First-principles data

## NiCN2 (P63/mmc)
r2SCAN meta-GGA results
nickel 3d occupation number per atom: 8.4
occupied Ni 3d band center relative to the valence band maximum: -2.12 eV
carbon 2p occupation number per atom: 1.9
occupied C 2p band center relative to the valence band maximum: -6.08 eV
nitrogen 2p occupation number per atom: 4.0
occupied N 2p band center relative to the valence band maximum: -5.14 eV

## AlAsO4 (C2221)
HSE06 hybrid DFT results
computed direct gap Eg^dir: 6.23 eV
computed SOC-corrected band gap: 6.23 eV

## Bi3CuO6 (P21)
r2SCAN+U results
formation energy relative to the convex hull: 114 meV per atom
density ρ: 8.61 g/cc
ΔEf with SOC: -0.975 eV atom⁻¹

## LaPtCuAl2 (P4/nmm)
r2SCAN meta-GGA results
Vzz(La): 9.46 ×10²¹ V/m²
EFG asymmetry (La): 0.00
absolute value of eQV_zz/h at the lanthanum nucleus: 47.1 MHz
highest ν_NQR(La): 10.1 MHz
Vzz(Cu): 1.21 ×10²¹ V/m²
EFG asymmetry (Cu): 0.00

## tetragonal YAu2Sb (I4/mmm)
r2SCAN meta-GGA results
cell volume per atom: 22 Å³ per atom

## monoclinic BaCrTeO6 (C2)
r2SCAN meta-GGA results
hole effective mass along the b axis: 5.3 m₀
effective hole mass 3° away from the [10−1] direction: 7.9 m₀
effective hole mass 9° away from the [101] direction: 14 m₀

## Ti4Fe7Ge6 (Im-3m)
r2SCAN meta-GGA results
elastic constant C11: 194 GPa
elastic constant C12: 92.4 GPa
elastic constant C44: 68.4 GPa

## tetragonal Ag2RhIn (P4/mmm)
r2SCAN meta-GGA results
nearest-neighbour Ag–Ag distance: 2.78 Å
shortest Rh–In distance: 2.78 Å